Computed values

Crystal, Case, Method, Remark, Shortest bond length Zr-O [Å], Longest bond length Zr-O [Å], Bond length Zr-Cl (to the adsorbate) [Å]
hydroxylated m-ZrO₂(1̄11) at a bridging OH coverage of 4.5 nm⁻², "surface Zr atom (bonded to 6 O, and to Cl of the adsorbate; 1.5 Å below the adsorbate-free surface's top heavy atom) beside reacted SiMe3Cl (split into C3H9Si (on O) and Cl (on Zr)), surface coverage 0.75 nm⁻²", r2SCAN+rVV10, other products may be lower, 2.06, 2.33, 2.66